Computed values

When orthorhombic platinum diselenide (#58) is calculated with PBEsol, the DOS within ~0.2 eV of E$_{F}$ is 0.537 states/eV per atom.